Computed values

Within HSE06 hybrid DFT, V2WRu [Fm-3m] (at 3 GPa) is found to have a lowest zone-center optical phonon frequency (negative if imaginary) of 203.1 cm⁻¹. Within DFT-LDA, SrMg2In [F-43m] is found to have a lowest zone-center optical phonon frequency (negative if imaginary) of 118.9 cm⁻¹. Within r2SCAN meta-GGA, MnGa [Cmcm] is found to have a lowest zone-center optical phonon frequency (negative if imaginary) of 78.86 cm⁻¹. Within rVV10, MoTeS4 [P2/m] (+2% biaxial strain in the (100) plane) (remark: doubtful: it relaxed to a cell whose proportions differ from the given one's by over 8%) is found to have a lowest zone-center optical phonon frequency (negative if imaginary) of 75.49 cm⁻¹. Within MACE-MPA-0+D3(BJ) (machine-learned potential), Tl2Ga2S3Te [P3m1] (at 1 GPa) is found to have a lowest zone-center optical phonon frequency (negative if imaginary) of 13.39 cm⁻¹. Within DFT (PBEsol), LaRu2RhB2 [Cmmm] is found to have a lowest zone-center optical phonon frequency (negative if imaginary) of 74.10 cm⁻¹, an e-ph coupling constant of 0.492 and an electronic MFP λ_e (T = 300 K) of 5.367 nm. AlBNP [P3m1] was studied in r2SCAN meta-GGA, where its lowest zone-center optical phonon frequency (negative if imaginary) equals 193.4 cm⁻¹, its κ_l,avg (300 K) equals 207.4 W/(m K), its lattice contribution to the thermal conductivity normal to the c axis at 300 K equals 242.5 W/(m K), its lattice thermal conductivity κ_L along c at 300 K equals 137.4 W/(m K) and its κ_l,avg (300 K, no isotope scattering) equals 212.8 W/(m K). PbCl4 [I-42m] (at 1.5 GPa) was studied in sX-LDA, where its lowest zone-center optical phonon frequency (negative if imaginary) equals 68.88 cm⁻¹. Ca2Zn3 [P-3m1] was studied in DFT (PBEsol), where its lowest zone-center optical phonon frequency (negative if imaginary) equals 64.32 cm⁻¹, its phonon-limited basal-plane resistivity at 300 K equals 15.03 μΩ-cm, its phonon-limited resistivity along the c axis at 300 K equals 22.81 μΩ-cm, its e-ph coupling constant equals 0.358 and its electronic MFP λ_e (T = 300 K) equals 8.644 nm. Within HSE06 hybrid DFT, Cr3Ge [Pm-3n] (-3% biaxial strain in the (001) plane, other dimensions held) is found to have a lowest zone-center optical phonon frequency (negative if imaginary) of 168.3 cm⁻¹. Within r2SCAN meta-GGA, Hf3TiO8 [Immm] is found to have a lowest zone-center optical phonon frequency (negative if imaginary) of 61.34 cm⁻¹, a relative permittivity ε_r (electronic contribution, averaged over directions) of 4.952 and a direction-averaged n(0) of 2.225. MgAg2SiTe4 [I-42m] was studied in r2SCAN meta-GGA, where its lowest zone-center optical phonon frequency (negative if imaginary) equals 34.41 cm⁻¹. MgPt2In [Pmm2] was studied in HISS, where its lowest zone-center optical phonon frequency (negative if imaginary) equals 16.82 cm⁻¹. Within r2SCAN meta-GGA, ilmenite-type NaNbO3 [R-3] is found to have a lowest zone-center optical phonon frequency (negative if imaginary) of 165.6 cm⁻¹, a relative permittivity ε_r (electronic contribution, averaged over directions) of 3.746, a direction-averaged n(0) of 1.935 and an extraordinary minus ordinary refractive index of -0.385. Within r2SCAN meta-GGA, ZnHgTe2 [P3m1] is found to have a lowest zone-center optical phonon frequency (negative if imaginary) of 17.11 cm⁻¹. Within HSE06 hybrid DFT, K3NaMoWO8 [P3m1] is found to have a lowest zone-center optical phonon frequency (negative if imaginary) of -29.16 cm⁻¹. Within DFT (PBEsol), Mg2Zn3SSe4 [R3m] is found to have a lowest zone-center optical phonon frequency (negative if imaginary) of 29.78 cm⁻¹, a relative permittivity ε_r (electronic contribution, averaged over directions) of 6.099, a κ_l,avg (300 K) of 10.23 W/(m K), a lattice contribution to the thermal conductivity normal to the c axis at 300 K of 11.84 W/(m K), a κ_l,avg (300 K, no isotope scattering) of 10.65 W/(m K) and a direction-averaged n(0) of 2.470. CdZrCu4 [F-43m] was studied in r2SCAN meta-GGA, where its lowest zone-center optical phonon frequency (negative if imaginary) equals 116.6 cm⁻¹. Within r²SCAN+D4, Cd2Mg2S3Se [Pmm2] (at 3 GPa) is found to have a lowest zone-center optical phonon frequency (negative if imaginary) of 42.12 cm⁻¹, a relative permittivity ε_r (electronic contribution, averaged over directions) of 4.704 and a direction-averaged n(0) of 2.169. Within DFT (PBEsol), Ba2ReH7 [Cm] is found to have a lowest zone-center optical phonon frequency (negative if imaginary) of 47.71 cm⁻¹, a relative permittivity ε_r (electronic contribution, averaged over directions) of 4.700 and a direction-averaged n(0) of 2.168. Within SevenNet-l3i5 (machine-learned potential), Ti2CuAg3 [P-6m2] (+1.5% biaxial strain in the (11-20) plane, other dimensions held) is found to have a lowest zone-center optical phonon frequency (negative if imaginary) of -39.69 cm⁻¹. Within DFT (PBEsol), Hf3O [R-3c] is found to have a lowest zone-center optical phonon frequency (negative if imaginary) of 91.11 cm⁻¹. Within rVV10, BSeCl [Amm2] (+1% uniaxial strain along [010]) is found to have a lowest zone-center optical phonon frequency (negative if imaginary) of 66.78 cm⁻¹. Zr2HfN [P6_3/mmc] was studied in DFT (PBEsol), where its lowest zone-center optical phonon frequency (negative if imaginary) equals 29.49 cm⁻¹.